DFT results

crystal	space group	case	method	remark	result	observed
delafossite CuInO2	R-3m	strained +3.6% in shear between [11-20] and [1-100]	PBEsol	-	energy relative to the unstrained cell 2.766 meV/atom; shear stress 1.804 GPa	-
MgTe	Fm-3m	+1.5% biaxial strain in the (001) plane	r²SCANh	-	calculated band gap 1.3 eV	unstrained MgTe (phase not stated): band gap 3.5 eV (approximate)
Pb2AlNbO6	Fm-3m	-	HSE06	-	volume 12 Å³ per atom	-
Zr2AgAuZn2	P-6m2	-	PBEsol	-	elastic constant C33 175.9 GPa; elastic constant C44 35.06 GPa; Poisson's ratio (Hill average) 0.314; longitudinal speed of sound in a polycrystal 4.477 km/s; transverse speed of sound in a polycrystal 2.332 km/s; elastic Debye temperature 300.9 K	-
CdBi2HfO6	R3	on the lattice of MgBi2HfO6	r²SCAN	-	static dielectric constant 33	-
RhPd3	I4/mmm	cell parameters taken from RhCu3	r²SCAN+rVV10	-	calculated band gap 0.0 eV	-
CaPt4Ag	F-43m	-	r²SCAN	-	lattice constant a 7.537 Å; density 14.40 g/cm³; mean distance to the nearest neighbour 2.816 Å	-
VGeO4	I-4	-	HSE06	-	lattice constant a 5.212 Å; lattice constant c 8.128 Å; density 2.821 g/cm³; mean distance to the nearest neighbour 1.748 Å; shortest distance from Ge to its first shell of neighbours 1.744 Å; longest distance from Ge to its first shell of neighbours 1.744 Å	-
H2As2ZrO6	P-3m1	-	SevenNet-l3i5+D3(BJ) (machine-learned potential)	-	lowest optical phonon at the zone centre (negative if imaginary) -101.8 cm⁻¹	-
GaPGeS	P3m1	-	r²SCAN+D3(BJ)	-	volume 22 Å³ per atom	-
Sc4SnN2Se	P-6m2	cell parameters taken from Sc4SnC2Se	PBEsol	doubtful	resistivity from phonons at 300 K (along c) 432.8 μΩ cm	-
PtCuAg2	P4mm	-	MACE-MPA-0 (machine-learned potential)	-	lowest optical phonon at the zone centre (negative if imaginary) 76.22 cm⁻¹	-